[scalar-relativistic MP2] an isolated pair of neutral W and Hg atoms, lowest electronic state found, relative to the separate atoms (remark: not checked against measurements; lacks spin-orbit coupling, which matters here): pair potential V(r) at r = 1.2 Å = 132.1 eV, pair potential V(r) at r = 1.3 Å = 86.29 eV, pair potential V(r) at r = 1.4 Å = 57.17 eV, pair potential V(r) at r = 1.5 Å = 38.28 eV, pair potential V(r) at r = 1.6 Å = 25.56 eV, pair potential V(r) at r = 2 Å = 4.580 eV
[r2SCAN] Y3Ru [Pnma, no. 62], r²SCAN geometry, c < a < b setting: product of bulk resistivity and electron mean free path for current along a, with constant mean free path = 45.2 ×10⁻¹⁶ Ω m², resistivity–mean free path product for transport along b, constant-λ approximation = 31.4 ×10⁻¹⁶ Ω m², resistivity–mean free path product for transport along c, constant-λ approximation = 33.4 ×10⁻¹⁶ Ω m², constant-mean-free-path ρλ (harmonic mean over the three principal axes) = 35.7 ×10⁻¹⁶ Ω m²
[PBE0-D3(BJ)/SMD//B3LYP-D4] the aqueous cleavage of the Si-Sn bond of SiH3-SnH3 (a cluster model of SiGeSn) by HF2⁻, 3 further explicit waters, etchant at 1 mol/L, associative path (remark: this method missed its lab check): Gibbs free energy of the reactant complex relative to the separated reactants at 25 °C = 28.6 kJ/mol, Gibbs energy of activation Δ‡G for TS1 measured from the isolated reactants (formation of the Si-F bond, 25 °C) = 60.6 kJ/mol, Gibbs free energy of the first intermediate (adduct) relative to the separated reactants at 25 °C = 43.4 kJ/mol, Gibbs energy of the 2nd intermediate with respect to the infinitely separated reactants at 25 °C (bond ruptured, new group attached to the centre) = 37.4 kJ/mol, relative free energy ΔG of the bond-cleaved intermediate Int3 bearing a new group on the centre at 25 °C (separated reactants taken as zero) = 37.8 kJ/mol, free energy of the H-transfer transition state TS4 relative to the isolated reactants at 25 °C = 51.9 kJ/mol
[B3LYP-D4/C-PCM] fourth intermediate in the aqueous cleavage of the Ti-O bond of Ti(OH)3-OTi(OH)3 (a cluster model of TiO2) by H2O2 (keeping its O-O bond), 3 further explicit waters, etchant at 1 mol/L, a path on which the metal first binds the new group; at this point: with the bond whole and a new group other than water on the metal: Ti(central)–O(leaving) bond length = 2.106 angstrom
[RPBE] Nb [Im-3m], Ga migration by the vacancy mechanism, path: the lowest for long-range travel, on Nb's site, paired with a vacancy of Nb (remark: an unconfirmed saddle; the same calculation in PBEsol missed its lab check): minimum eigenvalue of ΔP_ij = P_ij(saddle) − ⟨P_ij(ground state)⟩, averaged over orientations, P being the elastic dipole tensor (positive for expansion) = -0.4 eV, middle principal value of the elastic dipole difference between the transition state and the orientational average of the ground state, positive for expansion = 3.5 eV, largest eigenvalue of ΔP_ij = P_ij(saddle) − ⟨P_ij(ground state)⟩ averaged over orientations (positive for lattice expansion) = 3.5 eV
[RPBE ΔSCF on r2SCAN+rVV10 geometries] uncovered (0001) face of ruthenium, O atom (bonded to H and C, and to Ru of the surface) of intact adsorbed CF3COOH, adsorbate coverage of 0.99 per nm² (remark: its lab check passed, but had no case like this): O 1s XPS peak position on a Fermi-referenced binding-energy scale calibrated with one measured line = 532.50 eV
[HSE06 on r2SCAN geometries] non-crystalline In-Ga oxide of metal composition In:Ga = 1:1, O atom (bonded to 2 In and 1 Ga at 1.84 to 2.20 Å) (the higher in coupling of 2 such), quenched, defect-free, sample ID 2 (remark: such values missed their lab check; a learned potential made the glass): C_Q (e²qQ/h) of ¹⁷O = 6.75 MHz
[r2SCAN] H interstitial near the amorphous Al2O3/amorphous InGa3Zn2O8 interface, d = 2.4 Å from interface 2 into a-Al2O3, bonding: 1 O (q = +1), 2 Al (q = -1), E_F = VBM of a-InGa3Zn2O8, reference: molecular H2 (remark: one site in one model; not checked against measurements): formation energy (q = +1) = -2.52 eV, formation energy (q = 0) = 2.19 eV, formation energy (q = -1) = 3.73 eV
[r2SCAN ΔSCF on HSE06 geometries] HfO2/SiO2 on Si(001) (model 2), Hf atom (bonded to 6 O at 2.05 to 2.22 Å; 3.9 Å into the amorphous HfO2 from the SiO2/HfO2 interface nearest the channel's upper face) in a stack (remark: atoms' shifts narrowly missed their lab check; one small model of the interface; a final state kept from drawing electrons into an empty level; the frozen core made Hf's shifts 21% too large in test molecules): Hf 4f binding energy shift relative to the average inside the amorphous HfO2 = 0.01 eV
[LAK on r2SCAN geometries] amorphous InGaZnO4 with a low mass density of 4.75 g cm⁻³, Zn atom (neighbours O at 1.97, 2.03, 2.06 and 2.16 Å; H at 1.71 Å; nearest metal In at 2.99 Å; 1.71 Å from the defect) at interstitial H (charge -1; as H on metal; nearest metals Zn at 1.7 Å, In at 1.8 Å, Zn at 2.9 Å, In at 3.2 Å and Ga at 3.3 Å) (remark: such values missed their lab check; a learned potential made the glass; usually not the lowest form at this charge; the sign means little, as η is near 1): nuclear quadrupole coupling constant C_Q of ⁶⁷Zn = -14.6 MHz, EFG asymmetry parameter η = 0.97
[RPBE + Boltzmann transport] tetragonal molybdenum disilicide (remark: the same calculation in r2SCAN missed its lab check): phonon-limited electrical resistivity along a at 673 K = 53.2 μΩ·cm, ρ_c(673 K), phonon-limited = 34.8 μΩ·cm, phonon-limited electrical resistivity at 673 K, averaged over directions = 45.2 μΩ·cm
[transition-state theory on HSE06-D3(BJ)//r2SCAN+rVV10] amorphous Al2O3 with 7.2×10¹⁴ OH/cm², tricarbonyl(cycloheptatriene)molybdenum adsorbed on a full inhibitor layer of aniline (bound by aniline + OH* → C6H6N* + H2O; 4.5 per nm²), 1.11 nm² surface unit cell, gas-phase pressure of 10 Pa (remark: not checked against measurements; one patch of a glass that a learned potential made; the slab has a lower form; with estimated vibrations): log10 θ_eq of the intact molecule at 250 °C, neglecting reactions = -8.8
[r2SCAN molecular dynamics] HF-modified Si(100) (0.8 HF nm⁻² added to the bare p(2×2) buckled-dimer surface), recoil ejection of SiF from the surface, SiF group with 3 Si–Si bonds to the solid and its Si at 1.49 Å below the outermost atom, launched as a whole with 8.317 eV along the outward normal, 1.18 nm² surface cell, T = 0 K, single trajectory: ΔE_pot(t = 103.3 fs) = 6.36 eV, ΔE_pot(t = 130.3 fs) = 6.57 eV, ΔE_pot(t = 161.8 fs) = 6.74 eV
[HISS] β-silicon nitride [P63/m, no. 176], carbon-for-silicon substitution neighboring a hydrogen interstitial, total magnetic moment 0 μB for q = +1 and 1 μB for q = 0 (remark: one charge is never the lowest (negative U); one vibration describes it poorly; such values missed their lab check): HR factor, q = +1, starting at the q = 0 geometry = 11, ħΩ (charge +1, +1/0 configuration coordinate) = 121 meV, HR factor, q = 0, starting at the q = +1 geometry = 8.8, ħΩ (charge 0, +1/0 configuration coordinate) = 121 meV, FWHM at 0 K of the luminescence from electron capture by a centre of charge +1 = 0.54 eV, emission FWHM at 0 K for hole capture in charge state 0 = 0.65 eV
[HSE06] disilicon dinitride oxide [Cmc21, no. 36], oxygen monovacancy, minimum-energy configuration at every charge state (remark: the supercell may bias an open shell's anisotropy; it may have changed its form; not checked against measurements): (0/-1) charge transition level above the VBM at +2% biaxial strain in the (001) plane = 5.443 eV
[scalar-relativistic r2SCAN] isolated N⁰–Mg⁰ atom pair, most stable electronic state found within the spin-unrestricted approach (remark: spin-contaminated, so the true ground state's may differ): 2M_S at R = 1.4 Å = 1, 2M_S at R = 1.5 Å = 1, 2M_S at R = 1.6 Å = 1, 2M_S at R = 1.8 Å = 1
[HSE06 on r2SCAN geometries] InAs (F-43m) with 6.25% of the As atoms replaced by Te (1.1×10²¹ cm⁻³), periodically arranged neutral impurities, cell dimensions from r2SCAN+rVV10 for the undoped crystal, no spin-orbit interaction (remark: this method missed its lab check): theoretical band gap change of the undoped host at the same electron concentration in a jellium background = -0.055 eV
[ωB97M-V//ωB97X-D3(BJ)] gas-phase dissociative ionization e⁻ + TiCp(NH2) → TiCp + NH2⁺ + 2 e⁻ (remark: not checked against measurements; a ground state's spin is unsure): thermochemical reaction threshold ΔE(0 K) = 15.38 eV
[CCSD(T)//ωB97X-D3(BJ)] gaseous GaH(NMe2), name: (dimethylamido)hydridogallium (remark: not checked against measurements): IE_v = 7.70 eV, adiabatic ionization potential = 6.57 eV, E(neutral) − E(anion) with both at the neutral equilibrium geometry = 0.84 eV, adiabatic electron affinity (EA_a) = 1.33 eV, vertical electron detachment energy of the anion = 1.68 eV
[r2SCAN on r2SCAN+rVV10 geometries] bare Ir(111), surface Ir atom (bonded to H and 9 Ir; 0.1 Å above the adsorbate-free surface's top heavy atom) beside the adsorbed product of the step NH3 → NH2* + H* (NH3 dissociates at a bond to H), coverage 0.98 per nm² (remark: the product may have lower forms): ground-state q_Bader(Ir) = -0.04 e, Bader charge on core-ionised Ir, counting the hole's positive charge = -0.22 e
[r2SCAN] substitutional Al on the Sc site at the Σ5 (310)[001] symmetric tilt grain boundary in L1₂-ordered Al3Sc, substituting on the most open Sc site, one antisite atom per 1.06 nm² (remark: not checked against measurements): energy of the segregated solute minus that of the solute on a substitutional site in bulk Al3Sc = -0.43 eV
[harmonic transition-state theory on r2SCAN+rVV10//rev-vdW-DF2] elementary step CH3CC* + O* → CH2CC* + OH* on Ni(111) (remark: the same calculation in rev-vdW-DF2 missed its lab check on barriers): log10 of the site-normalized forward rate constant in s⁻¹ at unit coverages, 200 °C = 1.7, log10 of the site-normalized forward rate constant in s⁻¹ at unit coverages, 300 °C = 3.6, log10 of the site-normalized forward rate constant in s⁻¹ at unit coverages, 400 °C = 5.0, log₁₀(k_−1/s⁻¹), reverse step, per site with θ = 1 for each reacting adsorbate, T = 300 °C = 4.8
[binary-encounter-Bethe (BEB) theory on Hartree-Fock orbitals with an ωB97M-V threshold] gaseous InH2Cl, name: chlorodihydridoindium (remark: not checked against measurements): electron-impact ionization rate constant (Maxwellian EEDF, T_e = 2 eV) = 1.8e-16 m³/s, electron-impact ionization rate constant (Maxwellian EEDF, T_e = 3 eV) = 1.7e-15 m³/s, electron-impact ionization rate constant (Maxwellian EEDF, T_e = 5 eV) = 1.1e-14 m³/s, electron-impact ionization rate constant (Maxwellian EEDF, T_e = 10 eV) = 5.9e-14 m³/s
[rev-vdW-DF2] elementary step CH3CHCH2* → CH3CHCH* + H* at the N/Ti-terminated (100) surface of TiN (remark: not checked against measurements): ΔE_r (each adsorbed species calculated separately) = 1.08 eV
[r2SCAN+rVV10] amorphous Ta2O5 with 4.7 OH per nm², reaction MoOF4 → MoOF3* + F*, 1.27 nm² cell (remark: one patch of a glass that a learned potential made; the slab has a lower form): net Bader charge of the reacting Ta atom at the TS = 3.05 e, net Bader charge of the reacting O atom at the TS = -1.15 e, net Bader charge of the reacting Mo atom at the TS = 2.97 e, net Bader charge of the reacting F atom at the TS = -0.70 e
[r2SCAN with HSE06 band edges] zinc blende Ge0.5Si0.5, ruthenium-for-silicon substitution, each chemical potential set to the energy per atom of the pure element (remark: not checked against measurements): energy of defect formation with the Fermi level at the gap centre = 1.35 eV, thermodynamically stable charge state at E_F = E_VBM + E_g/2 = 0.00 e
[RPBE//rev-vdW-DF2] Rh(CH2CHCH2)3(g) + 9 O2(g) → Rh(s) + 9 CO2(g) + (15/2) H2(g) (remark: this method missed its lab check, putting depositions too far uphill): reaction energy without zero-point or thermal corrections = -35.82 eV, free energy change of the reaction at 200 °C, 1 bar of each gas = -40.30 eV, free energy change of the reaction at 300 °C, 1 bar of each gas = -41.01 eV, free energy change of the reaction at 400 °C, 1 bar of each gas = -41.75 eV
[ωB97M-V//ωB97X-D3(BJ)] gaseous Sn(NEtMe), name: (ethylmethylamido)tin (remark: not checked against measurements): IE_v = 6.30 eV, adiabatic ionization potential = 6.10 eV, E(neutral) − E(anion) with both at the neutral equilibrium geometry = 0.46 eV, adiabatic electron affinity (EA_a) = 0.64 eV, vertical electron detachment energy of the anion = 0.89 eV
[transition-state theory on optB88-vdW//r2SCAN+rVV10] amorphous SiO2 with 4.1×10¹⁴ OH/cm², (ethylcyclopentadienyl)(pyrrolyl)ruthenium adsorbed on a full inhibitor layer of bis(dimethylamino)dimethylsilane (bound by SiMe2(NMe2)2 + H* → SiC4H12N* + C2H7N; 2.1 per nm²), 1.45 nm² surface unit cell, gas-phase pressure of 10 Pa (remark: not checked against measurements; one patch of a glass that a learned potential made; the slab has a lower form; with estimated vibrations): log10 θ_eq of the intact molecule at 250 °C, neglecting reactions = -5.6
[r2SCAN-D4//ωB97X-D3(BJ)] gas-phase dissociative ionization e⁻ + SbH2(NEtMe) → SbH(NEtMe)⁺ + H + 2 e⁻ (remark: not checked against measurements): thermochemical reaction threshold ΔE(0 K) = 9.17 eV
[r2SCAN on HSE06 geometries] carbon [Fd-3m, no. 227], fluorine at a substitutional site, charge -1, spin 1, about C3v symmetry, nucleus: C with 3 C at 1.46 to 1.48 Å, with the most spin, mean of 3 alike: local spin population from Voronoi analysis = 0.499 electrons
[r2SCAN+rVV10] lone Ir adatom on 3% biaxially compressed W(110): nearest-neighbor W distance at the saddle point of the minimum-barrier hop = 2.39 angstrom, h_TS of the easiest hop (zero at the clean surface's outermost atom) = 1.94 angstrom, Bader charge at the transition state for the most favourable hop = -0.79 e, absolute value of the Hirshfeld-projected spin moment on the adatom, easiest-hop TS = 0.00 μB